Formula	Space group	Functional	Remark	net magnetization [μB per atom]
MgZrNi	Fmmm	DFT (r2SCAN)	the magnetic order is undecided	0.1
TlSnTe<sub>2</sub>	I-42m	DFT (r2SCAN)	-	0.0
SrAlBO<sub>4</sub>	Cc	DFT-PBE	-	0.0
CsCoVF<sub>6</sub>	Imma	r2SCAN+U	-	0.1
RbWBr6	C2/c	r2SCAN+U+rVV10	the magnetic order is undecided	0.1
MnSnO4	P2/c	DFT (r2SCAN)	-	0.0
LiMn<sub>2</sub>O<sub>4</sub>	Pmc2<sub>1</sub>	r2SCAN+U	the magnetic order is undecided	1.0
ZnH4C4O4	C2	DFT-PBE	-	0.0